Computed values

β-Si3N4(0001) with 6.0 OH/nm² and 6.0 NH/nm², reaction Ru(tmm)(CO)3 → Ru(tmm)(CO)2* + CO (Ru(tmm)(CO)3 = tricarbonyl(trimethylenemethane)ruthenium) at a full inhibitor layer of bis(dimethylamino)dimethylsilane (bound by SiMe2(NMe2)2 + H* → SiC4H12N* + C2H7N; 2.0 per nm²), less one molecule per cell,, 1.50 nm² surface unit cell, gas-phase pressure of 10 Pa by transition-state theory on HSE06-D3(BJ)//r²SCAN+rVV10 (remark: not checked against measurements; the reference layer relaxed to a lower form; the slab has a lower form; with estimated vibrations) => Arrhenius activation energy E_a with the adsorbed state as initial state, T = 250 °C 1.74 eV, log k (base 10, k in s⁻¹) for the surface reaction from the adsorbed state at 250 °C -3.1, log10(k_−1/s⁻¹) for the reverse step at 250 °C 9.6, log10 of the probability of reaction per gas-surface collision at 250 °C -14.1
reaction Ta(CH3O)2* + H* → Ta(CH3O)* + CH3OH* on Si-terminated TaSi2(10-12) by harmonic transition-state theory on optB88-vdW//rev-vdW-DF2 (remark: the same calculation in rev-vdW-DF2 missed its lab check on barriers; a lower path, on which other bonds change too, may exist) => log10(k_f/s⁻¹) at 200 °C, per site at unit coverages -4.4, log10(k_f/s⁻¹) at 300 °C, per site at unit coverages -1.3, log10(k_f/s⁻¹) at 400 °C, per site at unit coverages 1.0, log10 of the reverse rate constant in s⁻¹ at 300 °C, per site at unit coverages 8.1
a-HfO2 (6.7 OH/nm²), reaction O-H* + Hf(NMe2)4 → O-Hf(NMe2)3* + HNMe2 (Hf(NMe2)4 = tetrakis(dimethylamido)hafnium) at a full inhibitor layer of methanethiol (bound by MeSH + OH* → CH3S* + H2O; 3.3 per nm²), 1.19 nm² surface unit cell by r²SCAN+rVV10 (remark: not checked against measurements; from a constrained structure, not a true saddle; one patch of a glass that a learned potential made) => transition-state energy relative to the separated reactants -1.32 eV, transition-state destabilization by the inhibitor (positive if raised), inhibited minus uninhibited surface at their respective best sites 0.74 eV
fcc Rh(100) with 4.3 O atoms per nm², deposited at random and annealed, mean of 2 samples, 116 Å² surface cell by LAK + Boltzmann transport (remark: the same calculation in r2SCAN missed its lab check; the samples are probably one ordered structure) => complement of the specularity parameter, 1 - p (0 for specular scattering) 0.996, (ρ_film − ρ_0)·t/2 for a thick film with two identical surfaces 6.57 μΩ cm nm